Calculated properties

| formula | symmetry | case | functional | remark | result |
|---|---|---|---|---|---|
| scheelite-type BaWO₄ | - | Ru replacing W (Ru_W), x_Ru = 25% | DFT (r2SCAN) | - | net spin moment of the cell 2 μB; largest spin moment on one atom 0.926 μB |
| LaMnSiN | P4/nmm | neutral B interstitial (Bᵢ), 32-atom cell, chemical potentials of the pure elements | hybrid DFT (HSE06) | doubtful: it includes the strain energy of another functional's geometry | formation energy 1.0 eV |
| Sr2IrPt3Al4 | C222 | Fe substituting for Pt (4-fold site), 1 in 9 | MACE-MPA-0 (machine-learned potential) | - | substitution energy 2.4 eV |
| Ti2Rh4Ni2B | I4/mmm | (101) surface, 17.7 Å film | vdW-DF2 | doubtful: it includes the strain energy of another functional's geometry | surface energy 1.7 J/m² |
| Pt₃Au | Pmmm | (110) surface, slab thickness = 6.9 Å | DFT-PBEsol | doubtful | density of states within about 0.2 eV of the Fermi level 1.744 states/eV per atom |
| A15 Cr₃Ir | - | - | DFT (r2SCAN) | - | density of states within about 0.4 eV of the Fermi level 1.324 states/eV per atom |
| TaNi₇ | P6̄m2 | neutral Ni vacancy (V_Ni) (site 2 of 3), 24-site supercell | SG4 | - | density of states within about 0.4 eV of the Fermi level 1.374 states/eV per atom |
| CaYO₄ | Cm | (010) surface, slab thickness = 3.7 Å | DFT (LDA) | - | work function 4.9 eV |
| Mg₂YNi | - | slab cut parallel to the (001) plane, roughly 12 angstroms thick, using the ordered phase's crystallographic axes, outermost magnesium atoms replaced by cadmium | hybrid DFT (HSE06) | - | calculated band gap 0.0 eV |
| Nb4N5 | I4/m | B substituting for N (4-fold site), 1 in 20 | DFT (r2SCAN) | - | lattice constant a 6.946 Å; lattice constant c 4.256 Å; mean distance from the doped site to its 4 nearest neighbours 2.113 Å; change in volume per atom 1.371 % |
| Au12Zn3Cu | Im-3m | - | PET-OMat-S (machine-learned potential) | - | shear modulus (Hill average) 18.85 GPa; Young's modulus (Hill average) 53.85 GPa; highest zone-centre vibration of the computed cell 139.1 cm⁻¹; energy of mixing from Au3Cu and Au3Zn in the Pm-3m structure -1.652 meV/atom; Poisson's ratio (Hill average) 0.429; longitudinal speed of sound in a polycrystal 3.068 km/s |
| Cu₂SbTe₃ | Cc | (010) surface, slab thickness = 14.7 Å | hybrid DFT (HSE06) | doubtful: it includes the strain energy of another functional's geometry | surface energy 0.0 J/m² |
| Ta₂NbRu | Fm3̄m | (110) surface, slab thickness = 9.0 Å | HISS+SOC | - | density of states within about 0.2 eV of the Fermi level 0.560 states/eV per atom |
| TaVMoC₂ | R3m | (112̄0) surface, slab thickness = 7.6 Å | MACE-MPA-0 (machine-learned potential) | - | surface energy 2.9 J/m² |
| KAlS₂ | C2/c | (001) surface, slab thickness = 5.1 Å | hybrid DFT (HSE06) | doubtful: the cells may differ in a second way, such as a distortion that only some of them made, so their differences needn't come from the stated change | surface energy 0.3 J/m² |
| HfGe₃O₈ | P2/m | Ag replacing Ge (Ag_Ge) (site 2 of 2), 1-in-12 replacement | hybrid DFT (HSE06) | - | lattice constant a 4.520 Å; lattice constant b 2.991 Å; lattice constant c 9.057 Å; mean distance from the doped site to its 6 nearest neighbours 2.029 Å; change in volume per atom 1.271 % |
| Li₄SrAs₂ | R3̄m | (112̄0) surface, slab thickness = 4.4 Å | mBEEF | - | calculated smallest direct gap 1.022 eV |
| MgYAu₂ | P4/mmm | - | HSE12s | doubtful | density of states within about 0.2 eV of the Fermi level 0.394 states/eV per atom; mean Fermi velocity 8.934 10⁵ m/s |
| double perovskite MgLa₂GeO₆ | - | Ni replacing Ge (Ni_Ge), 1-in-4 replacement | AM05 | - | calculated widest gap near the Fermi level 2.400 eV; calculated gap between filled and empty levels 1.740 eV |
| CuBSe₂ | Pna2₁ | - | DFT (r2SCAN) | - | formation energy -0.2 eV per atom |
| Bi₄STe₄Se | Cm | - | PET-MAD-S 1.6+D3(BJ) (machine-learned potential) | - | transverse speed of sound in a polycrystal 1.491 km/s; elastic Debye temperature 155.1 K |
| Mg₄PtPdGe₂ | P6̄m2 | (112̄0) surface, slab thickness = 6.6 Å | MS-B86bl | - | work function 4.0 eV |
| Pb₂SnSe₃ | P2/m | - | DFT-PBEsol | - | lattice constant a 6.060 Å; lattice constant b 6.037 Å; lattice constant c 9.558 Å |
| K₂Sr₂Ge₂O₇ | P3̄ | - | DFT (r2SCAN) | doubtful: the cell is unstable against strain in DFT | elastic constant C11 28.70 GPa; elastic constant C12 52.84 GPa; elastic constant C13 6.92 GPa; elastic constant C33 55.45 GPa; elastic constant C44 -3.35 GPa |